Simulation summary

In4Sn2TeS in I-4 by PET-MAD-S 1.6 (machine-learned potential) -> shear modulus (Hill average) 17.83 GPa, Young's modulus (Hill average) 46.55 GPa, elastic constant C11 53.43 GPa, elastic constant C12 32.21 GPa, elastic constant C13 32.53 GPa, elastic constant C33 57.45 GPa
In4Ga2As3Sb3 in P3m1, -0.5% uniaxial strain along [1-100] by DFT-PBEsol -> energy relative to the unstrained cell 0.150 meV/atom, uniaxial stress, positive in tension -0.326 GPa